{"formula": "triclinic C18H12CuIN6S2", "sg": "P-1, No. 2", "xc": "r2SCAN+rVV10", "per-atom electron population of the occupied H(1s) states": 0.6, "mean energy of the filled hydrogen 1s states measured from the valence band edge [eV]": -7.16, "per-atom electron population of the occupied S(3p) states": 3.8, "mean energy of the filled sulfur 3p states measured from the valence band edge [eV]": -4.29, "per-atom electron population of the occupied I(5p) states": 5.6, "mean energy of the filled iodine 5p states measured from the valence band edge [eV]": -2.17}
{"formula": "ZrAtBr3", "sg": "Cc", "xc": "r2SCAN+rVV10", "per-atom electron population of the occupied Zr(4d) states": 2.6, "per-atom electron population of the occupied At(6p) states": 5.1, "mean energy of the filled astatine 6p states measured from the valence band edge [eV]": -1.02, "per-atom electron population of the occupied Br(4p) states": 5.3, "mean energy of the filled bromine 4p states measured from the valence band edge [eV]": -2.63}
{"formula": "C18H14N8", "sg": "P-1", "xc": "r2SCAN+rVV10", "per-atom electron population of the occupied C(2p) states": 2.8, "mean energy of the filled carbon 2p states measured from the valence band edge [eV]": -4.82, "per-atom electron population of the occupied H(1s) states": 0.7, "mean energy of the filled hydrogen 1s states measured from the valence band edge [eV]": -6.37, "per-atom electron population of the occupied N(2p) states": 3.2, "mean energy of the filled nitrogen 2p states measured from the valence band edge [eV]": -4.60}
{"formula": "tetragonal BaFe2Se4", "sg": "I4/m, No. 87", "xc": "r²SCAN", "per-atom electron population of the occupied Ba(5p) states": 6.0, "mean energy of the filled barium 5p states measured from the valence band edge [eV]": -13.35, "per-atom electron population of the occupied Fe(3d) states": 6.3, "mean energy of the filled iron 3d states measured from the valence band edge [eV]": -3.52, "per-atom electron population of the occupied Se(4p) states": 4.8, "mean energy of the filled selenium 4p states measured from the valence band edge [eV]": -2.47}
{"formula": "monoclinic Ga2Sc2Zn", "sg": "C2/m, No. 12", "xc": "r²SCAN", "per-atom electron population of the occupied Sc(3d) states": 1.8, "Sc 3d-band center vs. EF (occupied states) [eV]": -1.54, "per-atom electron population of the occupied Zn(3d) states": 9.9, "Zn 3d-band center vs. EF (occupied states) [eV]": -7.62, "per-atom electron population of the occupied Ga(4s) states": 1.2, "Ga 4s-band center vs. EF (occupied states) [eV]": -6.70}
{"formula": "orthorhombic Ca2O4Sn", "sg": "Pccn, No. 56", "xc": "r²SCAN", "per-atom electron population of the occupied Sn(5s) states": 0.6, "mean energy of the filled tin 5s states measured from the valence band edge [eV]": -6.29, "per-atom electron population of the occupied Sn(5p) states": 0.9, "mean energy of the filled tin 5p states measured from the valence band edge [eV]": -3.36, "per-atom electron population of the occupied O(2p) states": 5.2, "mean energy of the filled oxygen 2p states measured from the valence band edge [eV]": -1.45}
{"formula": "Ti5Zn2Ga5", "sg": "C2/m", "xc": "r²SCAN", "per-atom electron population of the occupied Ti(3d) states": 3.0, "Ti 3d-band center vs. EF (occupied states) [eV]": -1.47, "per-atom electron population of the occupied Zn(3d) states": 9.9, "Zn 3d-band center vs. EF (occupied states) [eV]": -7.79, "per-atom electron population of the occupied Ga(4s) states": 1.2, "Ga 4s-band center vs. EF (occupied states) [eV]": -6.96}
{"formula": "orthorhombic AsBa3N", "sg": "Pnma, No. 62", "xc": "r2SCAN+rVV10", "per-atom electron population of the occupied N(2p) states": 4.8, "mean energy of the filled nitrogen 2p states measured from the valence band edge [eV]": -1.02}
{"formula": "tetragonal Ag2Au2Sn", "sg": "P4/mbm, No. 127", "xc": "r²SCAN", "per-atom electron population of the occupied Ag(4d) states": 9.8, "Ag 4d-band center vs. EF (occupied states) [eV]": -4.61, "per-atom electron population of the occupied Au(5d) states": 9.7, "Au 5d-band center vs. EF (occupied states) [eV]": -4.56, "per-atom electron population of the occupied Sn(5s) states": 1.7, "Sn 5s-band center vs. EF (occupied states) [eV]": -7.05}
{"formula": "tetragonal BaFPZn", "sg": "P4/nmm, No. 129", "xc": "r²SCAN", "per-atom electron population of the occupied Ba(5p) states": 5.9, "mean energy of the filled barium 5p states measured from the valence band edge [eV]": -12.88, "per-atom electron population of the occupied Zn(3d) states": 10, "mean energy of the filled zinc 3d states measured from the valence band edge [eV]": -7.03, "per-atom electron population of the occupied P(3p) states": 4.8, "mean energy of the filled phosphorus 3p states measured from the valence band edge [eV]": -2.19}
{"formula": "monoclinic C3Mo2P3Ti4", "sg": "C2/c, No. 15", "xc": "r²SCAN", "per-atom electron population of the occupied P(3p) states": 3.7, "P 3p-band center vs. EF (occupied states) [eV]": -3.93}
{"formula": "orthorhombic FeSTe", "sg": "Pmn2_1, No. 31", "xc": "r²SCAN", "per-atom electron population of the occupied Fe(3d) states": 7.0, "mean energy of the filled iron 3d states measured from the valence band edge [eV]": -1.41, "per-atom electron population of the occupied Te(5s) states": 1.8, "mean energy of the filled tellurium 5s states measured from the valence band edge [eV]": -12.10, "per-atom electron population of the occupied Te(5p) states": 4.0, "mean energy of the filled tellurium 5p states measured from the valence band edge [eV]": -4.17}
{"formula": "monoclinic FeSbTe", "sg": "P2_1/c, No. 14", "xc": "r²SCAN", "per-atom electron population of the occupied Fe(3d) states": 7.1, "mean energy of the filled iron 3d states measured from the valence band edge [eV]": -1.11, "per-atom electron population of the occupied Sb(5s) states": 1.7, "mean energy of the filled antimony 5s states measured from the valence band edge [eV]": -9.13, "per-atom electron population of the occupied Sb(5p) states": 3.3, "mean energy of the filled antimony 5p states measured from the valence band edge [eV]": -3.05}
{"formula": "Na3Ba2SrBiSb2", "sg": "Amm2", "xc": "r2SCAN+rVV10", "per-atom electron population of the occupied Ba(5p) states": 6.0, "mean energy of the filled barium 5p states measured from the valence band edge [eV]": -13.51, "per-atom electron population of the occupied Bi(6s) states": 1.8, "mean energy of the filled bismuth 6s states measured from the valence band edge [eV]": -9.68, "per-atom electron population of the occupied Bi(6p) states": 4.8, "mean energy of the filled bismuth 6p states measured from the valence band edge [eV]": -1.09}
{"formula": "CePtSn", "sg": "P-62m", "xc": "r²SCAN", "per-atom electron population of the occupied Sn(5s) states": 1.4, "Sn 5s-band center vs. EF (occupied states) [eV]": -7.92, "per-atom electron population of the occupied Sn(5p) states": 2.7, "Sn 5p-band center vs. EF (occupied states) [eV]": -3.17}
{"formula": "tetragonal La5N2Sn2", "sg": "P4/mmm, No. 123", "xc": "r2SCAN+rVV10", "per-atom electron population of the occupied La(5d) states": 1.7, "La 5d-band center vs. EF (occupied states) [eV]": -2.15, "per-atom electron population of the occupied La(4f) states": 0.2, "La 4f-band center vs. EF (occupied states) [eV]": -1.98, "per-atom electron population of the occupied Sn(5s) states": 1.4, "Sn 5s-band center vs. EF (occupied states) [eV]": -6.90}
{"formula": "CsTl2BiBr6", "sg": "R3", "xc": "r2SCAN+rVV10", "per-atom electron population of the occupied Cs(5p) states": 6.0, "mean energy of the filled cesium 5p states measured from the valence band edge [eV]": -7.14, "per-atom electron population of the occupied Tl(6s) states": 2.0, "mean energy of the filled thallium 6s states measured from the valence band edge [eV]": -3.39, "per-atom electron population of the occupied Tl(6p) states": 0.8, "per-atom electron population of the occupied Bi(6s) states": 2.0}
{"formula": "triclinic O8Ra3Ti3", "sg": "P-1, No. 2", "xc": "r2SCAN+U", "per-atom electron population of the occupied Ti(3d) states": 2.1, "mean energy of the filled titanium 3d states measured from the valence band edge [eV]": -4.64, "per-atom electron population of the occupied O(2p) states": 5.1, "mean energy of the filled oxygen 2p states measured from the valence band edge [eV]": -4.61}
{"formula": "Ca4PbSn", "sg": "P4/mmm", "xc": "r²SCAN", "per-atom electron population of the occupied Pb(6s) states": 1.7, "mean energy of the filled lead 6s states measured from the valence band edge [eV]": -7.61, "per-atom electron population of the occupied Pb(6p) states": 4.6, "mean energy of the filled lead 6p states measured from the valence band edge [eV]": -0.60, "per-atom electron population of the occupied Sn(5s) states": 1.7, "mean energy of the filled tin 5s states measured from the valence band edge [eV]": -6.22}
{"formula": "rhombohedral ordered K0.5Na0.5Br", "sg": "R-3m, No. 166", "xc": "r2SCAN+rVV10", "per-atom electron population of the occupied K(3p) states": 6.0, "mean energy of the filled potassium 3p states measured from the valence band edge [eV]": -11.52, "per-atom electron population of the occupied Br(4p) states": 5.8, "mean energy of the filled bromine 4p states measured from the valence band edge [eV]": -0.69}
{"formula": "tetragonal Ba2IrNPt", "sg": "P4/mmm, No. 123", "xc": "r2SCAN+rVV10", "per-atom electron population of the occupied Ba(5p) states": 6.0, "Ba 5p-band center vs. EF (occupied states) [eV]": -13.07, "per-atom electron population of the occupied Ir(5d) states": 7.7, "Ir 5d-band center vs. EF (occupied states) [eV]": -2.53, "per-atom electron population of the occupied Pt(5d) states": 9.5, "Pt 5d-band center vs. EF (occupied states) [eV]": -1.59}
{"formula": "La3CrWO6S3", "sg": "P63/m", "xc": "r²SCAN", "per-atom electron population of the occupied La(5d) states": 1.2, "mean energy of the filled lanthanum 5d states measured from the valence band edge [eV]": -3.70, "per-atom electron population of the occupied La(4f) states": 0.2, "mean energy of the filled lanthanum 4f states measured from the valence band edge [eV]": -2.63, "per-atom electron population of the occupied Cr(3d) states": 4.7, "mean energy of the filled chromium 3d states measured from the valence band edge [eV]": -2.08}
{"formula": "PrRh6Ge4", "sg": "P-6m2", "xc": "r²SCAN", "per-atom electron population of the occupied Ge(4p) states": 2.6, "Ge 4p-band center vs. EF (occupied states) [eV]": -4.05}
{"formula": "Y4Ni3Ru", "sg": "P4/mmm", "xc": "r²SCAN", "per-atom electron population of the occupied Y(4d) states": 2.2, "Y 4d-band center vs. EF (occupied states) [eV]": -2.14, "per-atom electron population of the occupied Ni(3d) states": 8.9, "Ni 3d-band center vs. EF (occupied states) [eV]": -1.77, "per-atom electron population of the occupied Ru(4d) states": 7.5, "Ru 4d-band center vs. EF (occupied states) [eV]": -1.76}
{"formula": "hexagonal Ba2CuZn", "sg": "P6_3/mmc, No. 194", "xc": "r2SCAN+rVV10", "per-atom electron population of the occupied Ba(5p) states": 6.0, "Ba 5p-band center vs. EF (occupied states) [eV]": -14.29, "per-atom electron population of the occupied Cu(3d) states": 9.9, "Cu 3d-band center vs. EF (occupied states) [eV]": -2.95, "per-atom electron population of the occupied Zn(3d) states": 10, "Zn 3d-band center vs. EF (occupied states) [eV]": -7.37}
{"formula": "tetragonal FeGa8Zr2", "sg": "P4/mmm, No. 123", "xc": "r²SCAN", "per-atom electron population of the occupied Ga(4p) states": 2.0, "Ga 4p-band center vs. EF (occupied states) [eV]": -4.16}
{"formula": "monoclinic EuO8P2Si", "sg": "C2/m, No. 12", "xc": "r²SCAN", "per-atom electron population of the occupied P(3p) states": 0.9, "mean energy of the filled phosphorus 3p states measured from the valence band edge [eV]": -9.79, "per-atom electron population of the occupied O(2p) states": 4.5, "mean energy of the filled oxygen 2p states measured from the valence band edge [eV]": -7.35}
{"formula": "monoclinic F5MnZn", "sg": "P2_1/c, No. 14", "xc": "r2SCAN+U", "per-atom electron population of the occupied Zn(3d) states": 9.9, "mean energy of the filled zinc 3d states measured from the valence band edge [eV]": -3.76, "per-atom electron population of the occupied Mn(3d) states": 4.7, "mean energy of the filled manganese 3d states measured from the valence band edge [eV]": -3.24, "per-atom electron population of the occupied F(2p) states": 5.7, "mean energy of the filled fluorine 2p states measured from the valence band edge [eV]": -3.43}
{"formula": "rhombohedral In3Te4Y", "sg": "R-3m, No. 166", "xc": "r2SCAN+rVV10", "per-atom electron population of the occupied Y(4d) states": 1.9, "per-atom electron population of the occupied In(5s) states": 1.6, "In 5s-band center vs. EF (occupied states) [eV]": -4.27, "per-atom electron population of the occupied In(5p) states": 1.4, "per-atom electron population of the occupied Te(5s) states": 1.7, "Te 5s-band center vs. EF (occupied states) [eV]": -11.43}
{"formula": "orthorhombic Ca4InN", "sg": "Cmcm, No. 63", "xc": "r2SCAN+rVV10", "per-atom electron population of the occupied In(5s) states": 1.6, "In 5s-band center vs. EF (occupied states) [eV]": -5.10, "per-atom electron population of the occupied In(5p) states": 3.8, "In 5p-band center vs. EF (occupied states) [eV]": -0.90, "per-atom electron population of the occupied N(2p) states": 4.9, "N 2p-band center vs. EF (occupied states) [eV]": -2.32}
{"formula": "orthorhombic GeIn2Pd5", "sg": "Pbam, No. 55", "xc": "r²SCAN", "per-atom electron population of the occupied Ge(4s) states": 1.4, "Ge 4s-band center vs. EF (occupied states) [eV]": -9.51, "per-atom electron population of the occupied Ge(4p) states": 2.7, "Ge 4p-band center vs. EF (occupied states) [eV]": -4.28}
{"formula": "tetragonal AgF2MnSe", "sg": "P4/mmm, No. 123", "xc": "r²SCAN", "per-atom electron population of the occupied F(2p) states": 5.7, "F 2p-band center vs. EF (occupied states) [eV]": -5.88}